DFT results

When orthorhombic Ba$_5$Sn$_2$Te$_2$ (Cmce) is calculated with r²SCAN+rVV10, the theoretical band-gap energy is 0.59 eV.
When triclinic F$_6$SnTlV (P1) is calculated with hybrid DFT (HSE06), the theoretical band-gap energy is 3.47 eV.
When LiZnI3 (P-1) is calculated with hybrid DFT (HSE06), the theoretical band-gap energy is 4.13 eV.
We ran GW (G₀W₀@HSE06) on tetragonal O$_7$Sr$_3$TiV (I4mm) and found that its theoretical band-gap energy is 2.37 eV.
When trigonal Bi$_2$Se$_5$Sn$_2$ (P-3m1) is calculated with hybrid DFT (HSE06), the theoretical band-gap energy is 0.59 eV.
We ran hybrid DFT (HSE06) on CaTiIrO6 (P-31c) and found that its theoretical band-gap energy is 2.00 eV.
We ran DFT (r2SCAN) on ScCo3B2 (P6/mmm) and found that its theoretical band-gap energy is 0.00 eV.
We ran hybrid DFT (HSE06) on rhombohedral IrLiO$_6$Pb$_2$ (R3) and found that its theoretical band-gap energy is 0.00 eV.
We ran hybrid DFT (HSE06) on monoclinic Br$_4$Cl$_2$Rb$_2$Ta (C2/m) and found that its theoretical band-gap energy is 1.53 eV.
When monoclinic Ag$_4$AuSe$_2$ (Cc) is calculated with DFT (r2SCAN), the theoretical band-gap energy is 0.00 eV.
When monoclinic Mg$_3$N$_4$Pu (P2/c) is calculated with hybrid DFT (HSE06), the theoretical band-gap energy is 1.54 eV.
We ran hybrid DFT (HSE06) on NaPtO3 (R-3) and found that its theoretical band-gap energy is 0.00 eV.
When monoclinic Bi$_3$Cr$_4$O$_{12}$Y (Pm) is calculated with hybrid DFT (HSE06), the theoretical band-gap energy is 3.74 eV.
We ran hybrid DFT (HSE06) on monoclinic Al$_2$As$_4$Ba$_2$Ca (C2/m) and found that its theoretical band-gap energy is 0.84 eV.
We ran hybrid DFT (HSE06) on ErFe3(BO3)4 (R32, #155) (remark: 4f levels left out) and found that its theoretical band-gap energy is 3.80 eV.
When PtHg4Cl2 (I4/mmm) is calculated with hybrid DFT (HSE06), the theoretical band-gap energy is 0.00 eV.